DFT results

triclinic In4SiGe3O14 (space group P1) by GGA-PBEsol (remark: doubtful) -> orientationally averaged effective hole mass (harmonic average) 1.459 m_0
Ba2O8IBr3 (space group C2) by r²SCAN -> orientationally averaged effective hole mass (harmonic average) 1.731 m_0, maximum zone-centre vibrational frequency of the computational cell 743.2 1/cm
orthorhombic lutetium indium selenide LuInSe2 (space group Amm2) by MVS (remark: doubtful) -> orientationally averaged effective hole mass (harmonic average) 0.095 m_0
tetragonal francium rubidium hydride Fr2RbH3 (space group I4/mmm) by GGA-PBEsol -> orientationally averaged effective hole mass (harmonic average) 0.576 m_0, G_Hill 7.92 GPa, E_Hill 18.86 GPa, elastic stiffness constant C11 19.93 GPa, elastic stiffness constant C12 7.99 GPa
monoclinic barium molybdenum oxide BaMoO4 (space group P21/m) by GGA-PBEsol (remark: doubtful) -> orientationally averaged effective hole mass (harmonic average) 3.147 m_0
orthorhombic LuAuOSe (space group Cmme) by r2SCAN+SOC (remark: doubtful) -> orientationally averaged effective hole mass (harmonic average) 0.236 m_0
triclinic Mg3BeP2N6 (space group P1) by GLLB-SC -> orientationally averaged effective hole mass (harmonic average) 1.628 m_0
Cs2NaIrO6 (space group Fm-3m) by GGA-PBEsol (remark: doubtful) -> orientationally averaged effective hole mass (harmonic average) 4.736 m_0